{"compound": "dissociative ionization of gaseous YCl₃(C₂H₄) to YCl₃⁺ + C₂H₄ + 2e⁻ by electron impact", "method": "CCSD(T)//ωB97X-D3(BJ)", "remark": "not checked against measurements", "0 K thermochemical threshold energy [eV]": 11.53}
{"compound": "the gas-phase dissociative ionization e⁻ + GaCl2(NHtBu) → GaCl(NHtBu)⁺ + Cl + 2 e⁻", "method": "PBE0-D3(BJ)//ωB97X-D3(BJ)", "remark": "not checked against measurements", "0 K thermochemical threshold energy [eV]": 11.18}
{"compound": "the gas-phase dissociative electron attachment e⁻ + CuF(OH) → CuF + OH⁻", "method": "B2GP-PLYP-D3(BJ)//ωB97X-D3(BJ)", "remark": "not checked against measurements; the double hybrid and the other functionals disagree", "0 K thermochemical threshold energy [eV]": 0.46}
{"compound": "the gas-phase dissociative ionization e⁻ + NtBu → (CH3)2CN⁺ (rearranged) + CH3 + 2 e⁻", "system": "parent molecule: tert-butylnitrene", "method": "ωB97M-V//ωB97X-D3(BJ)", "remark": "not checked against measurements", "0 K thermochemical threshold energy [eV]": 6.96}
{"compound": "gas-phase dissociative electron attachment e⁻ + AlCl2(NEtMe) → AlCl(NEtMe) + Cl⁻", "method": "PBE0-D3(BJ)//ωB97X-D3(BJ)", "remark": "not checked against measurements", "0 K thermochemical threshold energy [eV]": 1.44}
{"compound": "the gas-phase dissociative ionization e⁻ + SiMe(SiH3) → Si(SiH3) + CH3⁺ + 2 e⁻", "method": "PBE0-D3(BJ)//ωB97X-D3(BJ)", "remark": "not checked against measurements", "0 K thermochemical threshold energy [eV]": 12.97}
{"compound": "gas-phase DEA channel CF₂ClCF₂Cl + e⁻ → CF₂ClCF₂⁻ (as loosely bound fragments) + Cl", "system": "parent molecule: 1,2-dichlorotetrafluoroethane", "method": "PBE0-D3(BJ)//ωB97X-D3(BJ)", "remark": "not checked against measurements", "0 K thermochemical threshold energy [eV]": 1.18}
{"compound": "the gas-phase dissociative ionization e⁻ + CrOCl2 → CrOCl⁺ + Cl + 2 e⁻", "method": "r²SCAN-D4//ωB97X-D3(BJ)", "remark": "not checked against measurements; a ground state's spin is unsure", "0 K thermochemical threshold energy [eV]": 13.01}
{"compound": "the gas-phase dissociative electron attachment e⁻ + Zr(OiPr)4 → Zr(OiPr)3 + OiPr⁻", "method": "r²SCAN-D4//ωB97X-D3(BJ)", "remark": "not checked against measurements", "0 K thermochemical threshold energy [eV]": 3.04}
{"compound": "electron-induced breakup of a free Ta(NH₂) molecule into atomic tantalum, the NH₂⁺ cation and 2 outgoing electrons", "method": "r²SCAN-D4//ωB97X-D3(BJ)", "remark": "not checked against measurements; an atom's spin-orbit lowering may be too small", "0 K thermochemical threshold energy [eV]": 15.20}
{"compound": "gas-phase dissociative electron attachment e⁻ + SnCl3(NHMe) → SnCl3⁻ + NHMe", "method": "ωB97M-V//ωB97X-D3(BJ)", "remark": "not checked against measurements", "0 K thermochemical threshold energy [eV]": -1.36}
{"compound": "gas-phase dissociative ionization e⁻ + Ta(NtBu)Cl3 → Ta(NtBu)Cl2 + Cl⁺ + 2 e⁻", "method": "B2GP-PLYP-D3(BJ)//ωB97X-D3(BJ)", "remark": "not checked against measurements", "0 K thermochemical threshold energy [eV]": 17.89}
{"compound": "gas-phase dissociative electron attachment e⁻ + GaMe2(CF3) → GaMe2⁻ + CF3", "method": "CCSD(T)//ωB97X-D3(BJ)", "remark": "not checked against measurements", "0 K thermochemical threshold energy [eV]": 2.31}
{"compound": "gas-phase dissociative electron attachment e⁻ + BMe2(O2CH) → BMe2⁻ + O2CH", "method": "r²SCAN-D4//ωB97X-D3(BJ)", "remark": "not checked against measurements", "0 K thermochemical threshold energy [eV]": 5.39}
{"compound": "the gas-phase dissociative ionization e⁻ + Ag(PF3) → Ag⁺ + PF3 + 2 e⁻", "method": "ωB97M-V//ωB97X-D3(BJ)", "remark": "not checked against measurements", "0 K thermochemical threshold energy [eV]": 7.31}
{"compound": "reaction BFI₂(g) + e⁻ → BFI(g) + I⁻(g)", "method": "ωB97M-V//ωB97X-D3(BJ)", "remark": "not checked against measurements", "0 K thermochemical threshold energy [eV]": 0.46}